r2SCAN+rVV10 gives AgBi5Se8 [F-43m] a formation energy per atom of -0.3 eV/atom.
r2SCAN+U shifted to the HSE06 gap gives Na3Cr3GeO8 [R-3m] a threshold energy for direct absorption of 1 per micrometer of 5.17 eV, a calculated energy difference ΔE (absorption onset minus band gap) of 0.43 eV, a threshold energy for direct absorption of 10 per micrometer of 5.66 eV, a 589 nm absorption coefficient due to k-conserving transitions of 0.00 per μm and an ideal solar cell efficiency for a 0.5 μm thick absorber with direct absorption only of 0.0 %.
r2SCAN meta-GGA predicts that Ge1 Hf4 Si1 [I422, No. 97] has an interband imaginary permittivity ε″ at 0.5 eV of 42, an interband imaginary permittivity ε″ at 0.75 eV of 26, an interband imaginary permittivity ε″ at 1 eV of 22, an interband imaginary permittivity ε″ at 1.25 eV of 20, an interband imaginary permittivity ε″ at 1.5 eV of 21 and an interband imaginary permittivity ε″ at 2 eV of 15.
r2SCAN + SOC gives LiBrF4 [I-4] a valence-band spin splitting Δ_v of 0.00 meV, a SOC-induced conduction-band spin splitting of 4 meV and a conduction band spin splitting parameter α_c of 0.06 eV Å.